DFT results

Ni(tmeda)Cl2 adsorbed on Ni/Si-terminated NiSi(111), tmeda: tetramethylethylenediamine by rev-vdW-DF2 (remark: this method missed its lab check on binding energies) => free energy of adsorption with harmonic vibrational contributions at 200 °C and 10 Pa -0.90 eV, free energy of adsorption with harmonic vibrational contributions at 300 °C and 10 Pa -0.64 eV, free energy of adsorption with harmonic vibrational contributions at 400 °C and 10 Pa -0.38 eV
MoOBr adsorbate on Mo(111) by r²SCAN+rVV10//rev-vdW-DF2 (remark: the same calculation in rev-vdW-DF2 missed its lab check on binding energies) => free energy of adsorption with harmonic vibrational contributions at 200 °C and 10 Pa -5.60 eV, free energy of adsorption with harmonic vibrational contributions at 300 °C and 10 Pa -5.31 eV, free energy of adsorption with harmonic vibrational contributions at 400 °C and 10 Pa -5.01 eV